DFT results

MnSc3C4 [Immm, orthorhombic] by PBEsol => bulk modulus 187 GPa